First-principles data

| Compound | Space group | System | Functional | Remark | Result |
|---|---|---|---|---|---|
| HfZr2C3 | P3m1 | +1.6% biaxial strain in the (0001) plane | r²SCAN | without LO-TO splitting | highest zone-center phonon frequency 663 cm⁻¹ |
| TlPd5As | P4/mmm | - | HSEsol | - | volume 15.9 Å³ per atom |
| PdAu4Sn | C2/m | - | BEEF-vdW | - | density of states within about 0.2 eV of the Fermi level 0.354 states/eV per atom |
| In2BP3 | I-4m2 | - | PBEsol | - | formation energy 0.06 eV per atom |
| Ba2ZnWO6 | Fm-3m | +3.6% biaxial strain in the (110) plane | r2SCAN+SOC | - | energy relative to the unstrained cell 26.55 meV/atom; mean in-plane stress, positive in tension 8.321 GPa |
| Li2Tl2STe3 | C2 | - | r²SCAN | - | lowest optical phonon at the zone centre (negative if imaginary) 39.47 cm⁻¹ |
| CdZn3S3Te | P3m1 | - | HSE06 | - | theoretical smallest direct gap 1.132 eV; hole mass (harmonic mean over directions) 0.323 m_e |
| chalcopyrite MgSiAs2 | - | +1.8% shear strain between [001] and [100] | r²SCAN | - | mean distance to the nearest neighbour 2.420 Å; shortest distance from As to its first shell of neighbours 2.353 Å; longest distance from As to its first shell of neighbours 2.623 Å |
| PdPtTe10 | P-1 | - | LDA | - | theoretical band gap 0.00 eV |
| ZnPd2Cu | Fm-3m | - | MS0 | - | density of states within about 0.2 eV of the Fermi level 0.166 states/eV per atom; mean Fermi velocity 9.926 10⁵ m/s |
| BaMgZnGa2 | I-4m2 | -1% uniaxial strain along [110] | PBEsol | without LO-TO splitting | highest zone-center phonon frequency 237 cm⁻¹ |
| PbMgSnS3 | Imm2 | - | r²SCAN | - | hole mass (harmonic mean over directions) 0.324 m_e |
| Ni2AgCuIn2 | P3m1 | -3% biaxial strain in the (11-20) plane, other dimensions held | LDA | - | density of states within about 0.2 eV of the Fermi level 0.428 states/eV per atom; energy relative to the unstrained cell 29.09 meV/atom; mean in-plane stress, positive in tension -11.89 GPa |
| InGa2BAs4 | R3m | - | PBEsol | - | bulk modulus 72 GPa |
| Y5InN6 | P2/m | - | GW (G₀W₀@r2SCAN) | - | theoretical smallest direct gap 1.282 eV |
| YSc2GaC | P4/mmm | - | r²SCAN | - | density of states within about 0.2 eV of the Fermi level 0.152 states/eV per atom |